Calculated properties

r2SCAN0 gives monoclinic TiYSi₂O₇ (space group C2, no. 5) a calculated highest occupied to lowest unoccupied eigenvalue gap of 4.583 eV and a highest spin magnetic moment among all atomic sites of 0.786 μ_B.

r²SCAN gives Br substituting for Se (site 2 of 3) in Na2GeSe3 (space group P21/c) (1 in 24) a calculated highest occupied to lowest unoccupied eigenvalue gap of 0.695 eV.

SCAN+rVV10 gives Cl_As in tetragonal CdAs₂ (cadmium diarsenide) (space group I4₁22, no. 98) (1 in 16) a calculated highest occupied to lowest unoccupied eigenvalue gap of 0.000 eV.

HSE06 gives V_H (q = 0) in monoclinic FrAsH (space group C2/m, no. 12) (36-atom cell) a calculated highest occupied to lowest unoccupied eigenvalue gap of 0.700 eV, a net spin magnetic moment per cell of 1 μ_B and a highest spin magnetic moment among all atomic sites of 0.238 μ_B.

PBE0-1/3 gives a neutral H vacancy (site 4 of 4) in H4MnPO5F (space group P-1) (24-atom cell) a calculated highest occupied to lowest unoccupied eigenvalue gap of 4.017 eV, a net spin magnetic moment per cell of 9 μ_B and a highest spin magnetic moment among all atomic sites of 4.646 μ_B.

HISS predicts that As_Se in tetragonal MgSe (magnesium selenide) (space group P4₂/mnm, no. 136) (1 in 16) has a calculated highest occupied to lowest unoccupied eigenvalue gap of 1.915 eV, a net spin magnetic moment per cell of 1 μ_B and a highest spin magnetic moment among all atomic sites of 0.460 μ_B.

HSE06 gives orthorhombic HfTe₅ (hafnium pentatelluride) (space group Cmcm, no. 63) a calculated highest occupied to lowest unoccupied eigenvalue gap of 0.000 eV.

PBEsol predicts that Co_B in wurtzite boron phosphide (1 in 24) has a calculated highest occupied to lowest unoccupied eigenvalue gap of 0.259 eV.

PBEsol gives Asᵢ (q = 0) in rhombohedral Al₇NAs₆ (space group R3, no. 146) (42-atom cell) a calculated highest occupied to lowest unoccupied eigenvalue gap of 0.000 eV.

PBEsol predicts that Cd substituting for Au in SrAuP (space group P63/mmc) (1 in 8) has a calculated highest occupied to lowest unoccupied eigenvalue gap of 0.000 eV.

HSE06 predicts that C_P in monoclinic Al₂Ga₄N₅P (space group Cm, no. 8) (1 in 6) has a calculated highest occupied to lowest unoccupied eigenvalue gap of 0.000 eV.

HSE06 predicts that V_Se (q = 0) (next to 1 Ac, 2 Bi and 3 Na) in monoclinic BiAcNa₂Se₄ (space group P2/m, no. 10) (32-atom cell) has a calculated highest occupied to lowest unoccupied eigenvalue gap of 0.977 eV.

LDA gives V_Ga (q = 0) (next to 4 P) in triclinic Al₂Ga₂NP₃ (space group P1, no. 1) (32-atom cell) a calculated highest occupied to lowest unoccupied eigenvalue gap of 0.000 eV.

r²SCAN predicts that In_As (q = 0) (site 3 of 5) in monoclinic GaIn₄As₅ (space group Cm, no. 8) (30-atom cell) has a calculated highest occupied to lowest unoccupied eigenvalue gap of 0.000 eV.

HISS predicts that P substituting for O (site 2 of 3) in PbTiO3 (space group C2/c) (1 in 24) has a calculated highest occupied to lowest unoccupied eigenvalue gap of 1.869 eV, a net spin magnetic moment per cell of 1 μ_B and a highest spin magnetic moment among all atomic sites of 0.473 μ_B.

HSE06 gives V_Se (q = 0) in triclinic Ge₇S₃SeTe₃ (space group P1, no. 1) (70-atom cell) a calculated highest occupied to lowest unoccupied eigenvalue gap of 0.000 eV.

r²SCAN predicts that P substituting for N (next to 2 Si and 2 Sn) in Sn3GeSi2N8 (space group R3m) (1 in 16) has a calculated highest occupied to lowest unoccupied eigenvalue gap of 0.000 eV.

BEEF-vdW predicts that triclinic Si₈Ge₃Sn₅ (space group P1, no. 1) has a calculated highest occupied to lowest unoccupied eigenvalue gap of 0.175 eV.

PBEsol0 gives Pᵢ (q = 0) in orthorhombic AlIn₆PAs₆ (space group Imm2, no. 44) (28-atom cell) a calculated highest occupied to lowest unoccupied eigenvalue gap of 0.000 eV.

LDA gives Hg_Ag in chalcopyrite silver gallium selenide (space group I-42d, no. 122) (10% Hg) a calculated highest occupied to lowest unoccupied eigenvalue gap of 0.000 eV.

GW (G₀W₀@r2SCAN) predicts that Fe_Si in 3C-silicon carbide (1 in 27) has a calculated highest occupied to lowest unoccupied eigenvalue gap of 0.796 eV.

r²SCAN predicts that Bi_Te (next to 2 Ac, 3 Na and 1 Sb) in monoclinic AcNa₂SbTe₄ (space group P2/m, no. 10) (1 in 16) has a calculated highest occupied to lowest unoccupied eigenvalue gap of 0.000 eV.

PBE0 gives Sb_Se in rhombohedral AlZnAsSe (space group R3m, no. 160) (1 in 7) a calculated highest occupied to lowest unoccupied eigenvalue gap of 0.000 eV.

PBEsol+D3(BJ) gives V_P (q = 0) (site 1 of 4) in triclinic AlGa₃P₄ (space group P-1, no. 2) (32-atom cell) a calculated highest occupied to lowest unoccupied eigenvalue gap of 0.000 eV.

r²SCAN gives B_C (next to 4 Si) in triclinic Ge₇Si₇C₂ (space group P1, no. 1) (1 in 4) a calculated highest occupied to lowest unoccupied eigenvalue gap of 0.000 eV.

PBEsol predicts that V_Ga (q = 0) (site 3 of 4) in trigonal Ga₂InP₂As (space group P3m1, no. 156) (36-atom cell) has a calculated highest occupied to lowest unoccupied eigenvalue gap of 0.000 eV.

PBEsol predicts that Zr substituting for Pb in PbSe2 (space group I4/mcm) (1 in 8) has a calculated highest occupied to lowest unoccupied eigenvalue gap of 0.000 eV.

PBEsol gives Cu_Hg in tetragonal SnHgTl₂Se₄ (space group I-42m, no. 121) (1 in 4) a calculated highest occupied to lowest unoccupied eigenvalue gap of 0.000 eV.

MS1 predicts that trigonal Hg₂CdTe₃ (space group P3m1, no. 156) has a calculated highest occupied to lowest unoccupied eigenvalue gap of 0.000 eV.

rVV10 gives P substituting for S (next to 3 Sn) in Sn2Mo2S5Se3 (space group Cm) (1 in 15) a calculated highest occupied to lowest unoccupied eigenvalue gap of 0.000 eV.

PBEsol predicts that Pb_In (next to 4 P) in tetragonal In₃AgP₂Se₂ (space group P-4m2, no. 115) (1 in 12) has a calculated highest occupied to lowest unoccupied eigenvalue gap of 0.000 eV.

M06-SX gives Sr substituting for Ba (8-fold site) in Ba2Zr2O5 (space group P4/mmm) (1 in 8) (remark: doubtful: the k-points may have missed a band edge, or a crossing of bands) a calculated highest occupied to lowest unoccupied eigenvalue gap of 0.129 eV.